Within PBEsol, MnFeCoPd₃Ni₆ (#6) is found to have a net magnetization of 1.11 Bohr magnetons per atom.
Te substituting for S in HfZrS2Se2 (P-3m1) (1 in 8) was studied in PBE+D3(BJ), where its calculated E_gap (HOMO-LUMO) equals 0.119 eV.